orthorhombic Hf₂CuSi₄ in Cmcm, no. 63, (001) face, t_film = 7.3 Å by r2SCAN -> work function 4.3 eV
orthorhombic Ta₂Nb₃Ru in Cmmm, no. 65, (010) face, t_film = 6.8 Å by BEEF-vdW -> work function 4.7 eV
YZnPS, neutral Zn vacancy (VZn) in a sheet, cell size N_atoms = 32 by r2SCAN+D3(BJ) (remark: doubtful) -> work function 6.8 eV
orthorhombic Ca₆Zn₅Ga in Cmmm, no. 65, (010) face, t_film = 15.3 Å by PBEsol -> work function 3.1 eV
RhNi3 in Pm-3m, (111) surface, 8.2 Å film by HSE06 (remark: doubtful) -> work function 4.3 eV
Ag3Cu2Al3 in R3m, (11-20) surface, 5.7 Å film by BEEF-vdW -> work function 4.4 eV
orthorhombic Sc₅TiIn₆ in Immm, no. 71, (001) face, t_film = 6.6 Å by HSE06 -> work function 3.8 eV
orthorhombic ordered Ta₀.₇₅Nb₀.₂₅P in Imm2, no. 44, (100) face, t_film = 4.9 Å by HSEsol -> work function 4.5 eV